Compound & System & Theory & Remark & ¹⁷O quadrupolar coupling constant C_Q [MHz] \\
\hline
amorphous InGaZnO₄ & O atom (bonded to 1 In, 1 Ga and 2 Zn; 3.26 Å from the defect) at an O vacancy holding one H (charge -1; as H on metal; the missing O was bonded to 2 Ga and 2 Zn; nearest metals Zn at 2.0 Å, Ga at 2.0 Å, Zn at 2.0 Å, Ga at 2.4 Å and Zn at 3.3 Å) & LAK on r2SCAN geometries & such values missed their lab check; a learned potential made the glass; metals trap two of the electrons, and in HSE06 such forms are almost never as stable as charge +1 & -2.17 \\